Q: What does ωB97M-V//ωB97X-D3(BJ) give for the gas-phase dissociative ionization e⁻ + (SiMe2OMe)2O → CH3OSi(CH3)OSi(CH3)2OCH3 + CH3⁺ + 2 e⁻ (parent molecule: 1,3-dimethoxytetramethyldisiloxane) (remark: not checked against measurements)?
A: The thermochemical reaction threshold ΔE(0 K) is 13.89 eV.

Q: What does GGA-PBEsol give for Cl at the Σ5 (210)[001] symmetric tilt grain boundary in fcc Ir (one solute atom per 0.83 nm²) (remark: only its sign in r2SCAN was checked against measurements; the fracture surfaces are metastable)?
A: The free-surface minus interface segregation energy per solute atom (Rice-Wang, negative = embrittling), with the most stable site on either fracture surface is -5.19 eV.

Task: estimate the r2SCAN+rVV10 result for the reaction AsH3(g) → AsH2* + H* (dissociative adsorption) at the two atoms of one dimer (bare Ge and bare Ge) on clean Ge(001)-2x1 (surface cell area 2.56 nm²).
Answer: TS distance between the As and Ge atoms that become bonded 2.48 angstrom, TS distance between the H and Ge atoms that become bonded 2.01 angstrom, transition-state interatomic distance of the As–H bond broken in the reaction 1.70 angstrom and lower bound on the imaginary mode frequency at the first-order saddle point 844 cm⁻¹

Task: estimate the HSE06 ΔSCF result for an Al atom (bonded to 5 O at 1.86 to 1.96 Å; 4.5 Å into the amorphous Al2O3 from the interface) in a stack of Al₂O₃ on indium-terminated (001) InP (remark: atoms' shifts narrowly missed their lab check; one small model of the interface; the frozen core made Al's shifts 12% off in test molecules).
Answer: Al 2p binding energy shift relative to the average inside the amorphous Al₂O₃ 0.38 eV

Task: estimate the r2SCAN+rVV10 result for wurtzite-structure GaN containing 2.08 at.% lithium and 4.17 at.% titanium relative to total cations (zero stress, one Ga₄₅Ti₂LiN₄₈ special quasirandom structure (SQS)).
Answer: (Z*11 + Z*22)/2 of N, mean, with axis 3 along c -2.65 e and average cc component of the Born effective charge tensor of N -2.79 e

Q: What does r²SCAN give for regular O site near the interface between amorphous InGaZn₄O₇ and amorphous HfO₂ on top of it (0.6 Å into the amorphous InGaZn4O7 from interface 1, total charge +1, reaction: O-H → H on another O, sought towards the channel's middle) (remark: one path at one site in one model; only H's modes are counted; not checked against measurements)?
A: The vibrational zero-point term in the forward activation barrier for ¹H is -0.135 eV, the zero-point energy correction to the forward activation energy, with deuterium is -0.095 eV, the ΔE_ZPE,rev (H) is -0.138 eV, the zero-point contribution to the barrier of the back reaction with deuterium is -0.098 eV, the zero-point vibrational energy (ZPVE) correction to the energy of reaction, with H is 0.003 eV and the ΔZPE of reaction for D is 0.002 eV.

Q: What does HSE06-D3(BJ)//r2SCAN+rVV10 give for MoOCl4 adsorbed on amorphous Si₂N₂O surface model with NH₂, OH and NH groups at respective areal densities of 1.7, 3.4 and 3.4 nm⁻² (1.18 nm² surface unit cell) (remark: not checked against measurements; one patch of a glass that a learned potential made; the slab has a lower form)?
A: The non-dissociative adsorption energy (negative if bound) is -1.25 eV.

Q: What does rev-vdW-DF2//r2SCAN+rVV10 give for MoO2Cl2 adsorbed on a full inhibitor layer of acetylacetone (enol) (bound by Hacac → C5H7O2* + ½ H2; 2.7 per nm²) on Co (0001), bare (1.47 nm² surface unit cell) (remark: not checked against measurements; the adsorbed precursor is ionized, so this holds only at about one per cell)?
A: The non-dissociative adsorption energy (negative if bound) is -0.44 eV.